Calculated properties

Within PBEsol+SOC, cerium iodosulfide (CeSI) (Pbca, No. 61) is found to have a largest spin moment on one atom of 0.870 μB and a largest orbital moment on one atom, in size of 0.961 μB. a (100)-oriented MgRh2Ta surface (I4/mmm, No. 139) (4.2 Å thick) was studied in DFT (PBEsol), where its theoretical band gap equals 0.00 eV. Within r²SCAN+rVV10, Co2Cu2Ni (C2/m, No. 12) is found to have a density of states within about 0.4 eV of the Fermi level of 0.719 states/eV per atom, a spin polarisation near the Fermi level of -61.17 %, a largest spin moment on one atom of 1.980 μB and an energy of mixing from Co4Ni and Cu4Ni in the I4/m structure of 96.21 meV/atom. Al4Co5Mn (P4/mmm, No. 123) was studied in TM, where its density of states within about 0.4 eV of the Fermi level equals 0.481 states/eV per atom, its spin polarisation near the Fermi level equals 41.09 % and its largest spin moment on one atom equals 2.942 μB. a (100)-oriented LiNaO2Zn surface (C2/m, No. 12) (10.5 Å thick) was studied in DFT (PBEsol), where its surface energy equals 0.48 J/m2. Pt_Au (site 1 of 3) in Al3Au4Sr2Zn (C222, No. 21) (1/12 substitution) was studied in r2SCAN meta-GGA, where its density of states within about 0.4 eV of the Fermi level equals 0.451 states/eV per atom. Neutral V_S (site 1 of 3) in a sheet of S3SeTaW (36 atoms/cell) was studied in r2SCAN meta-GGA, where its height between the outermost atoms equals 3.307 Å, its mean outward shift of the defect site's first shell of neighbours equals -0.017 Å and its largest shift of a host atom equals 0.094 Å. Within HSE06 hybrid DFT, neutral Rh_Al (site 1 of 2) in Al2NiRh (P4/mmm, No. 123) (24-site supercell, all Δμ = 0 relative to the elemental phases) (remark: doubtful: it includes the strain energy of another functional's geometry) is found to have a formation energy of 1.87 eV. CaZnSbH (R3m) was studied in HSE06 hybrid DFT (remark: doubtful: it includes the strain energy of another functional's geometry), where its formation energy equals -0.58 eV/atom. CoTi (Pnma, No. 62) was studied in SevenNet-l3i5 (machine-learned potential), where its volume equals 13.3 Å³/atom. Rh2Cd5 (Pbam) was studied in r2SCAN meta-GGA, where its lattice constant a equals 5.659 Å, its lattice constant b equals 10.67 Å and its lattice constant c equals 4.374 Å. Within DFT (PBEsol), Zr2CuAuIn2 (P-4m2) is found to have an energy of mixing from ZrAuIn and ZrCuIn in the F-43m structure of 13.07 meV/atom. Sn_Nb (12-fold site) in Nb5Te4 (I4/m, No. 87) (1/15 substitution) was studied in r2SCAN meta-GGA, where its substitution energy equals 1.25 eV. a (11-20)-oriented AgGe2La2Pd surface (P-6m2, No. 187) (8.8 Å thick) was studied in WC (remark: doubtful: it includes the strain energy of another functional's geometry), where its surface energy equals 1.31 J/m2. Within HSE06 hybrid DFT, In_Si in CsCl-type iron monosilicide (1/16 substitution) is found to have a density of states within about 0.4 eV of the Fermi level of 0.070 states/eV per atom. Within DFT (PBEsol), a (110)-oriented wolframite-type nickel tungsten oxide surface (10.6 Å thick) (remark: not the ground state) is found to have a surface energy of 0.84 J/m2.